First-principles data

## V-Al compound V$_3$Al (P4/mmm), iron at the vanadium position (Fe$_{V}$) (9-fold site), substituted fraction x = 1/24
r²SCAN+rVV10 results
remark: doubtful
density of electronic states g(E) within roughly 0.4 eV on either side of the Fermi level: 0.581 states/eV per atom
spin polarization P close to the Fermi level: 4.36 %
total spin magnetic moment of the cell: 3.628 μB
largest atomic spin magnetic moment: 2.398 μB

## BaCu$_3$S$_3$ (barium copper sulfide) (R-3)
DFT (PBEsol) results
density of electronic states g(E) within roughly 0.4 eV on either side of the Fermi level: 0.628 states/eV per atom

## Ca2AgAl7 (P4mm)
BEEF-vdW results
density of electronic states g(E) within roughly 0.4 eV on either side of the Fermi level: 0.261 states/eV per atom

## ScSi (scandium silicide) (Pnma)
hybrid DFT (HSE06) results
remark: doubtful: it includes the strain energy of another functional's geometry
ΔH$_f$: -0.89 eV per atom

## Nb14WPt (Cmmm), Mo substituting for Nb (site 3 of 6), 1 in 28
PET-MAD-S 1.6 (machine-learned potential) results
ΔE$_{sub}$: -0.13 eV

## Ti3Ir2Ge3 (P-62m)
DFT (PBEsol) results
density of electronic states g(E) within roughly 0.2 eV on either side of the Fermi level: 0.739 states/eV per atom

## CdI2-type SiS$_2$, rhodium at the silicon position (Rh$_{Si}$), substituted fraction x = 1/9
rVV10 results
ΔE$_{sub}$: 0.13 eV

## RbAuZnS2 (C2/m), Se substituting for S, 1 in 12
DFT (r2SCAN) results
ΔE$_{sub}$: 0.20 eV

## Ta-Pd compound TaPd (P4/nmm), (110) slab, 11.6 Å thick film
MGGAC results
electron work function: 4.66 eV

## RbTlS (rubidium thallium sulfide) (P3m1), (11-20) slab, 8.6 Å thick film
hybrid DFT (HSE06) results
nearest-neighbor distance averaged over all atoms: 2.873 Å
height difference between the highest and lowest nuclei in the film: 7.145 Å
minimum nearest-neighbour distance: 2.683 Å

## CuZn$_2$AlTe$_4$ (copper zinc aluminum telluride) (I-42m)
hybrid DFT (HSE06) results
calculated largest energy gap near the Fermi level: 2.149 eV
calculated HOMO-LUMO gap: 2.149 eV

## ZnSe (R3m), (11-20) surface, 9.9 Å film
DFT (LDA) results
E$_{vac}$ − E$_{VBM}$: 5.96 eV
measured: ZnSe (phase not stated): ionisation energy 6.82 eV (photothreshold)

## Ni-Cu compound Ni$_3$Cu (P4/mmm), (110) slab, 3.5 Å thick film
r²SCAN+rVV10 results
electron work function: 4.99 eV

## Zr-Mo-Rh compound Zr$_2$MoRh (P4/mmm), neutral rhodium vacancy defect (Vac$_{Rh}$), periodic cell with 32 atoms
DFT (PBEsol) results
density of electronic states g(E) within roughly 0.4 eV on either side of the Fermi level: 0.844 states/eV per atom

## CePtSi (I41md), (100) surface, 10.2 Å film
DFT (PBEsol) results
electron work function: 3.66 eV

## Ta-W-Mo compound Ta$_3$W$_2$Mo (P2/m), (100) slab, 11.2 Å thick film
DFT (PBEsol) results
electron work function: 3.94 eV